First-principles data

crystal  space group  theory  n-type doping limit below the CBM [eV]
In5As2PSe3  #25  the study of doping limits (r2SCAN, against HSE06's band edges)  -0.48
Ag25Bi3O18  #147  the study of doping limits (r2SCAN, against HSE06's band edges)  -0.09